Q: What does DFT-r2SCAN give for O6RuScSr in P312?
A: The average QTAIM charge of Sr is 1.70 e, the average QTAIM charge of Sc is 2.09 e, the average QTAIM charge of Ru is 2.40 e and the average QTAIM charge of O is -1.03 e.